Computed values

PBEsol on rescaled r2SCAN geometries predicts that an unsupported 0.68-nm-thick nanosheet with (110) faces, made of tungsten silicide (WSi2) (space group #139) (slab of 3 atomic layers, ordered Cl adlayer (5.6 atoms/nm²) on the top surface, 300 K, transport along [1-1-1]) (remark: not checked against measurements) has a width-normalized ballistic conductance at ΔE_F = -0.2 eV of 3.54 G₀/nm, a width-normalized ballistic conductance at ΔE_F = -0.1 eV of 5.41 G₀/nm, a width-normalized ballistic conductance at ΔE_F = +0.1 eV of 4.55 G₀/nm and a width-normalized ballistic conductance at ΔE_F = +0.2 eV of 3.97 G₀/nm.
optB88-vdW//rev-vdW-DF2 gives an adsorbed O atom on the Si-terminated tetragonal MoSi2(112) surface precovered with 16.9 Si atoms/nm² (simulation cell of 1.24 nm² in the surface plane) (remark: the same calculation in rev-vdW-DF2 missed its lab check on clean surfaces; the surface itself rearranges; the layer rearranges into a lower form than its reference) a formation energy referenced to gas-phase H2O and H2 of -1.88 eV and a change in E_ads with respect to the pristine surface (positive = less strongly bound) of -0.86 eV.
r2SCAN+rVV10 predicts that MeOH adsorbed on bare α-Al2O3(0001) (0.73 intact molecules per nm²) has an adsorbate binding energy E_b (more negative = stronger binding) of -1.62 eV.
r2SCAN+rVV10 gives (0001)-oriented β-Si3N4 whose surface, originally holding 6.0 F and 6.0 NH per nm², has lost 2.7 N/nm² and gained 3 F for every N lost (lateral cell area of 1.50 nm²) (remark: a rebuilt layer, which a real surface needn't reach; this coverage is unstable against its neighbours, or a lower structure was missed) a vacuum level shift relative to the unmodified surface, referenced to the electrostatic potential deep in the slab of 0.74 eV.